Simulation summary

We ran r2SCAN+rVV10 on polar orthorhombic (Pca21) Hf0.5Zr0.5O2 with Sc on 9.38% of the cation sites and P on 9.38% of the cation sites (stress-free, one quasi-random Hf13Zr13Sc3P3O64 cell) and found that its ECN(P) is 4.3, its average length of bonds to P is 1.599 angstrom, its ECN(O) is 2.8 and its average length of bonds to O is 2.015 angstrom.